orthorhombic ZrZnGaAl [Pmmm, No. 47] by r2SCAN → unscreened plasma frequency 5.7 eV, root mean square electron velocity on the Fermi surface 0.98 ×10⁶ m/s, electron–phonon coupling-weighted log-average phonon energy ħω_log 21 meV, coupling-weighted RMS phonon energy 24 meV, electron-phonon coupling constant λ times mean square phonon energy 120 meV², median phonon energy weighted by α²F(ω)/ω 23 meV
tetragonal TiCu2P [I4_1/amd, No. 141] by r2SCAN → unscreened plasma frequency 3.1 eV, root mean square electron velocity on the Fermi surface 0.30 ×10⁶ m/s, electron–phonon coupling-weighted log-average phonon energy ħω_log 20 meV, coupling-weighted RMS phonon energy 26 meV, electron-phonon coupling constant λ times mean square phonon energy 310 meV², median phonon energy weighted by α²F(ω)/ω 22 meV
TbRu3B2 [P6/mmm] by r2SCAN → unscreened plasma frequency 4.6 eV, root mean square electron velocity on the Fermi surface 0.43 ×10⁶ m/s, electron–phonon coupling-weighted log-average phonon energy ħω_log 14 meV, coupling-weighted RMS phonon energy 24 meV, electron-phonon coupling constant λ times mean square phonon energy 390 meV², median phonon energy weighted by α²F(ω)/ω 16 meV
LaOs2Si2 [I4/mmm] by PBEsol+SOC → unscreened plasma frequency 4.1 eV, root mean square electron velocity on the Fermi surface 0.48 ×10⁶ m/s, electron–phonon coupling-weighted log-average phonon energy ħω_log 17 meV, coupling-weighted RMS phonon energy 23 meV, electron-phonon coupling constant λ times mean square phonon energy 160 meV², median phonon energy weighted by α²F(ω)/ω 15 meV
tetragonal ZrSnTe [P4/nmm, No. 129] by r2SCAN → unscreened plasma frequency 2.2 eV, root mean square electron velocity on the Fermi surface 0.49 ×10⁶ m/s, total DOS at the Fermi level (both spins) 0.18 per eV per atom, electron–phonon coupling constant λ 0.12, transport electron-phonon coupling constant 0.14, energy below which phonons contribute 50% of the transport coupling constant λ_tr 16 meV
hexagonal YIr3B2 [P6/mmm, No. 191] by PBEsol+SOC → unscreened plasma frequency 4.1 eV, root mean square electron velocity on the Fermi surface 0.51 ×10⁶ m/s, total DOS at the Fermi level (both spins) 0.32 per eV per atom, electron–phonon coupling constant λ 0.83, transport electron-phonon coupling constant 0.91, energy below which phonons contribute 50% of the transport coupling constant λ_tr 7.7 meV
CsCl-type IrGa by PBEsol+SOC → unscreened plasma frequency 4.7 eV, root mean square electron velocity on the Fermi surface 0.69 ×10⁶ m/s, electron–phonon coupling-weighted log-average phonon energy ħω_log 8.5 meV, coupling-weighted RMS phonon energy 12 meV, electron-phonon coupling constant λ times mean square phonon energy 34 meV², median phonon energy weighted by α²F(ω)/ω 10 meV
LaRhIr [Imma] by r2SCAN → unscreened plasma frequency 3.1 eV, root mean square electron velocity on the Fermi surface 0.43 ×10⁶ m/s, electron–phonon coupling-weighted log-average phonon energy ħω_log 12 meV, coupling-weighted RMS phonon energy 13 meV, electron-phonon coupling constant λ times mean square phonon energy 54 meV², median phonon energy weighted by α²F(ω)/ω 12 meV
hexagonal CaRh3B2 [P6/mmm, No. 191] by r2SCAN → unscreened plasma frequency 3.8 eV, root mean square electron velocity on the Fermi surface 0.65 ×10⁶ m/s, electron–phonon coupling-weighted log-average phonon energy ħω_log 26 meV, coupling-weighted RMS phonon energy 39 meV, electron-phonon coupling constant λ times mean square phonon energy 210 meV², median phonon energy weighted by α²F(ω)/ω 21 meV
orthorhombic Y3In5 [Cmcm, No. 63] by r2SCAN → plasma energy ħω_p along a 3.5 eV, plasma frequency along the b axis 2.8 eV, plasma frequency ω_p along c 3.3 eV
orthorhombic HfTi2O [Cmmm, No. 65] by r2SCAN → unscreened plasma frequency 3.8 eV, root mean square electron velocity on the Fermi surface 0.41 ×10⁶ m/s, total DOS at the Fermi level (both spins) 0.49 per eV per atom, electron–phonon coupling constant λ 0.29, transport electron-phonon coupling constant 0.33, energy below which phonons contribute 50% of the transport coupling constant λ_tr 26 meV
orthorhombic SrPtIn2 [Cmcm, No. 63] by PBEsol+SOC → unscreened plasma frequency 4.0 eV, root mean square electron velocity on the Fermi surface 0.58 ×10⁶ m/s, electron–phonon coupling-weighted log-average phonon energy ħω_log 10 meV, coupling-weighted RMS phonon energy 12 meV, electron-phonon coupling constant λ times mean square phonon energy 44 meV², median phonon energy weighted by α²F(ω)/ω 11 meV